DFT results

KxAg1−xTaO3 (x = 0.5)/SrSnO3 heterostructure on SrSnO3(001); a dielectric-dependent hybrid + SOC; hole barrier from the first layer into the second: 0.743 eV; computed first layer's gap: 3.552 eV; computed second layer's gap: 4.281 eV
In0.3125Ga0.6875As/In0.5Ga0.5As on InP(001); HSE06 + SOC; hole barrier from the first layer into the second: 0.070 eV; computed first layer's gap: 0.589 eV; computed second layer's gap: 0.652 eV